crystal  symmetry  system  theory  remark  result
monoclinic CdCu2SiTe3S  Pc, monoclinic  -  SevenNet-l3i5+D3(BJ) (machine-learned potential)  -  enthalpy of formation -0.20 eV atom⁻¹
monoclinic ordered Ge0.75Si0.25  Pm, monoclinic  neutral Si vacancy (site 3 of 4), 64-atom cell, Si-rich  PET-OMAD-S (machine-learned potential)  -  ΔE_f 1.92 eV
PdBr3  C2/m  sheet, 1 layer  r²SCAN+D3(BJ)  -  enthalpy of formation -0.41 eV atom⁻¹
monoclinic SnPb5S6  C2/m, monoclinic  (010) surface plane, 6.2 Å film  LDA  doubtful  E_vac − E_F 4.08 eV